Relaxed structures from a DFT study of these cases:
- the Ti-F pair (Ti on Cu's site and F on Cu's site) in Cu (Fm-3m); 108-site supercell
- Ti on Cu's site in Cu (Fm-3m); 108-site supercell
- F on Cu's site in Cu (Fm-3m); 108-site supercell

They can include metastable forms, forms that only their symmetry keeps from distorting, and reference structures, such as a clean host or a free molecule. Many lattices were held, and may come from another functional. Learned potentials proposed many of the starting structures, and made any amorphous part.

A supercell with Ti in place of Cu and F in place of Cu (106 Cu, 1 F and 1 Ti atoms), relaxed in r2SCAN:
108
Lattice="0 0 10.7158 10.7158 0 0 0 10.7158 0" pbc="T T T"
Cu 0.028 0.024 0.005
Cu 3.577 -0.001 0.001
Cu 1.799 1.801 0.002
Cu 5.346 1.798 0.003
Cu 8.96 1.817 0.004
Cu 0.015 3.593 0.001
Cu 3.559 3.585 0.001
Cu 7.144 3.567 0.001
Cu 5.343 5.345 0.002
Cu 1.783 5.36 0.001
Cu 8.929 5.371 0
Cu 3.55 7.129 0.001
Cu 7.12 7.116 0.005
Cu 1.773 8.93 0
Cu 5.326 8.899 0.004
Ti 7.212 10.648 0.006
Cu 1.787 -0.001 1.789
Cu 0.016 1.803 1.796
Cu 3.568 1.792 1.79
Cu 7.15 1.802 1.81
Cu 1.789 3.581 1.789
Cu 5.352 3.576 1.79
Cu 8.937 3.585 1.791
Cu 0.003 5.365 1.784
Cu 3.563 5.355 1.789
Cu 7.144 5.357 1.789
Cu 1.779 7.141 1.784
Cu 5.341 7.128 1.796
Cu 8.933 7.128 1.807
Cu 0.015 8.927 1.807
Cu 3.558 8.923 1.791
Cu 5.341 10.71 1.81
Cu 8.986 0.06 1.917
Cu 7.084 8.874 1.917
Cu 3.556 0.005 3.582
Cu 7.139 0.005 3.588
Cu 1.794 1.796 3.575
Cu 5.347 1.797 3.575
Cu 8.939 1.827 3.61
Cu 0.013 3.581 3.574
Cu 3.567 3.577 3.574
Cu 7.139 3.588 3.582
Cu 8.94 5.344 3.585
Cu 1.786 5.357 3.572
Cu 5.348 5.35 3.575
Cu 0.008 7.136 3.571
Cu 3.563 7.13 3.574
Cu 7.146 7.109 3.602
Cu 1.8 8.919 3.585
Cu 5.317 8.921 3.61
Cu 8.945 8.914 3.588
Cu 0.035 10.714 3.602
Cu 1.798 0.002 5.358
Cu 5.347 0.01 5.357
Cu 8.937 0.004 5.356
Cu 0.019 1.797 5.356
Cu 3.568 1.796 5.358
Cu 7.134 1.797 5.357
Cu 1.793 3.578 5.358
Cu 5.348 3.576 5.358
Cu 8.938 3.586 5.358
Cu 7.142 5.346 5.358
Cu 0.013 5.355 5.358
Cu 3.566 5.35 5.358
Cu 1.789 7.131 5.358
Cu 5.347 7.125 5.356
Cu 8.944 7.126 5.357
Cu 0.018 8.916 5.357
Cu 3.558 8.922 5.358
Cu 7.14 8.922 5.356
Cu 3.558 0.006 7.135
Cu 7.141 0.003 7.128
Cu 1.794 1.796 7.14
Cu 5.348 1.796 7.14
Cu 8.939 1.826 7.104
Cu 0.014 3.579 7.141
Cu 3.568 3.576 7.142
Cu 7.138 3.586 7.135
Cu 5.348 5.35 7.14
Cu 8.939 5.34 7.13
Cu 1.787 5.357 7.144
Cu 0.007 7.137 7.144
Cu 3.565 7.13 7.141
Cu 7.146 7.108 7.112
Cu 1.804 8.92 7.13
Cu 5.318 8.921 7.104
Cu 8.944 8.915 7.122
Cu 0.036 10.714 7.112
Cu 8.998 0.077 8.793
Cu 7.067 8.862 8.793
Cu 1.787 0.003 8.93
Cu 0.022 1.807 8.924
Cu 3.569 1.792 8.928
Cu 7.15 1.799 8.91
Cu 1.791 3.58 8.928
Cu 5.352 3.575 8.928
Cu 8.936 3.582 8.926
Cu 0.005 5.36 8.931
Cu 3.564 5.353 8.928
Cu 7.141 5.357 8.93
Cu 1.783 7.139 8.931
Cu 5.337 7.122 8.924
Cu 8.935 7.114 8.899
Cu 0.029 8.925 8.899
Cu 3.562 8.923 8.926
Cu 5.345 10.71 8.91
F 8.552 9.307 10.587
Cu 10.702 7.157 10.713

A supercell with Ti in place of Cu and F in place of Cu (106 Cu, 1 F and 1 Ti atoms), relaxed in r2SCAN:
108
Lattice="0 0 10.7158 10.7158 0 0 0 10.7158 0" pbc="T T T"
Cu 10.673 0.001 -0.001
Cu 1.759 1.847 0.005
Cu 5.331 1.799 0.002
Cu 0.011 3.6 0
Cu 3.571 3.587 0.004
Cu 7.153 3.577 0
Cu 1.795 5.358 0.003
Cu 5.366 5.357 0.003
Cu 8.935 5.357 -0.001
Cu 0.008 7.116 0
Cu 3.57 7.128 0.004
Cu 7.152 7.136 -0.001
Cu 1.752 8.867 0.005
Cu 5.334 8.913 0
Cu 1.76 0.001 1.844
Cu 5.331 0.001 1.806
Cu 8.954 0.002 1.823
Cu 0.006 1.794 1.793
Cu 3.577 1.814 1.82
Cu 7.143 1.816 1.815
Cu 1.793 3.582 1.801
Cu 5.356 3.578 1.793
Cu 8.935 3.584 1.797
Cu 0.006 5.358 1.793
Cu 3.576 5.358 1.795
Cu 7.143 5.357 1.788
Cu 1.791 7.135 1.8
Cu 5.355 7.137 1.791
Cu 8.933 7.132 1.795
Cu 0.003 8.923 1.792
Cu 3.577 8.903 1.821
Cu 7.14 8.9 1.814
Cu 0.005 0 3.596
Cu 3.566 0 3.591
Cu 7.15 0.001 3.578
Cu 1.789 1.798 3.582
Cu 5.354 1.79 3.583
Cu 8.933 1.799 3.58
Cu 0.002 3.579 3.576
Cu 3.575 3.587 3.591
Cu 7.143 3.589 3.588
Cu 1.787 5.359 3.58
Cu 5.36 5.358 3.58
Cu 8.932 5.358 3.577
Cu -0.001 7.138 3.575
Cu 3.574 7.13 3.59
Cu 7.142 7.128 3.587
Cu 1.787 8.918 3.58
Cu 5.353 8.926 3.582
Cu 8.93 8.918 3.579
Cu 1.787 -0.001 5.357
Cu 5.362 0 5.359
Cu 8.932 0 5.354
Cu 0.002 1.794 5.354
Cu 3.571 1.791 5.36
Cu 7.143 1.789 5.357
Cu 1.786 3.579 5.358
Cu 5.359 3.577 5.361
Cu 8.933 3.581 5.356
Cu 0.001 5.359 5.357
Cu 3.573 5.359 5.362
Cu 7.146 5.358 5.358
Cu 1.784 7.138 5.358
Cu 5.358 7.139 5.36
Cu 8.93 7.136 5.355
Cu 0 8.922 5.354
Cu 3.569 8.924 5.36
Cu 7.141 8.927 5.356
Cu 0.005 0 7.113
Cu 3.565 0 7.127
Cu 7.152 -0.001 7.134
Cu 1.788 1.8 7.132
Cu 5.354 1.789 7.137
Cu 8.934 1.799 7.129
Cu 0.001 3.579 7.136
Cu 3.574 3.587 7.132
Cu 7.143 3.588 7.128
Cu 1.787 5.358 7.14
Cu 5.359 5.358 7.143
Cu 8.933 5.357 7.135
Cu 0 7.137 7.137
Cu 3.572 7.129 7.133
Cu 7.142 7.127 7.127
Cu 1.785 8.917 7.134
Cu 5.353 8.925 7.137
Cu 8.932 8.916 7.129
Cu 1.748 0.005 8.865
Cu 8.957 0 8.885
Cu 0.005 1.797 8.921
Cu 3.576 1.817 8.899
Cu 7.144 1.814 8.899
Cu 1.791 3.581 8.919
Cu 5.357 3.577 8.929
Cu 8.935 3.583 8.916
Cu 0.006 5.357 8.922
Cu 3.574 5.357 8.929
Cu 7.144 5.356 8.928
Cu 1.789 7.134 8.92
Cu 5.355 7.136 8.929
Cu 8.933 7.131 8.916
Cu 0.003 8.921 8.92
Cu 3.575 8.899 8.899
Cu 7.143 8.9 8.898
Cu 5.334 10.714 8.909
Ti 7.157 0 10.713
Cu 8.958 1.828 10.713
Cu 8.954 8.888 10.712
F 2.983 10.7 10.671

A supercell with Ti in place of Cu and F in place of Cu (106 Cu, 1 F and 1 Ti atoms), relaxed in r2SCAN:
108
Lattice="0 0 10.7158 10.7158 0 0 0 10.7158 0" pbc="T T T"
Cu 0.004 0 -0.001
Ti 7.145 0.001 0.003
Cu 1.795 1.785 0.009
Cu 5.316 1.818 0.011
Cu 0.019 3.585 0.001
Cu 7.144 3.576 0.001
Cu 1.786 5.359 0.001
Cu 8.933 5.372 0.011
Cu 0.021 7.13 0.001
Cu 3.555 7.128 0.003
Cu 7.142 7.149 0.001
Cu 1.789 8.93 0.002
Cu 5.325 8.901 0.001
Cu 8.962 8.89 0.015
Cu 3.572 10.714 0
Cu 0.012 1.79 1.79
Cu 3.562 1.794 1.797
Cu 7.144 1.816 1.814
Cu 1.785 3.577 1.789
Cu 5.348 3.586 1.79
Cu 8.94 3.579 1.788
Cu 0.009 5.358 1.789
Cu 3.565 5.36 1.79
Cu 7.143 5.36 1.784
Cu 1.788 7.138 1.793
Cu 5.347 7.135 1.792
Cu 8.94 7.133 1.798
Cu 0.016 8.923 1.795
Cu 3.561 8.919 1.795
Cu 7.141 8.898 1.815
Cu 1.787 10.713 1.788
Cu 5.324 10.712 1.815
Cu 8.964 10.715 1.812
Cu 0.019 0.002 3.591
Cu 1.793 1.79 3.569
Cu 5.339 1.793 3.571
Cu 8.943 1.79 3.571
Cu 0.008 3.571 3.574
Cu 3.563 3.578 3.574
Cu 7.146 3.593 3.582
Cu 1.783 5.357 3.576
Cu 5.35 5.36 3.572
Cu 8.938 5.363 3.566
Cu 0.007 7.139 3.578
Cu 3.566 7.139 3.574
Cu 7.144 7.128 3.587
Cu 1.786 8.923 3.578
Cu 5.347 8.921 3.579
Cu 8.941 8.913 3.57
Cu 3.553 10.713 3.59
Cu 7.147 10.709 3.562
Cu 0.025 1.788 5.348
Cu 7.1 1.777 5.298
Cu 8.951 3.604 5.328
Cu 8.941 10.688 5.335
Cu 3.562 1.79 5.356
Cu 1.782 3.575 5.362
Cu 5.349 3.579 5.355
Cu 0.007 5.357 5.363
Cu 3.565 5.358 5.355
Cu 7.147 5.358 5.354
Cu 1.784 7.139 5.358
Cu 5.353 7.138 5.352
Cu 8.936 7.141 5.356
Cu 0.008 8.925 5.364
Cu 3.563 8.924 5.356
Cu 7.146 8.931 5.354
Cu 1.783 10.713 5.364
Cu 5.354 10.711 5.36
F 8.541 1.877 6.951
Cu 1.776 1.79 7.143
Cu 5.331 1.794 7.136
Cu 0.017 3.584 7.145
Cu 3.564 3.58 7.141
Cu 7.114 3.631 7.138
Cu 1.795 5.368 7.141
Cu 5.347 5.366 7.138
Cu 8.941 5.361 7.141
Cu 0.008 7.141 7.143
Cu 3.573 7.137 7.139
Cu 7.145 7.13 7.126
Cu 1.798 8.912 7.143
Cu 5.341 8.913 7.132
Cu 8.943 8.925 7.138
Cu 0.027 10.707 7.131
Cu 3.552 10.713 7.129
Cu 7.123 10.679 7.157
Cu 1.783 0.002 8.93
Cu 5.327 0.006 8.898
Cu 0.012 1.793 8.927
Cu 3.558 1.794 8.924
Cu 7.137 1.816 8.93
Cu 1.782 3.575 8.926
Cu 5.35 3.578 8.924
Cu 8.947 3.605 8.95
Cu 0.007 5.359 8.925
Cu 3.566 5.36 8.927
Cu 7.148 5.363 8.933
Cu 1.788 7.139 8.929
Cu 5.351 7.138 8.925
Cu 8.94 7.139 8.924
Cu 0.011 8.924 8.925
Cu 3.564 8.924 8.926
Cu 7.149 8.901 8.905
Cu 8.97 10.703 8.915
Cu 8.963 1.814 10.706
Cu 3.553 3.591 10.714
Cu 5.355 5.362 10.714
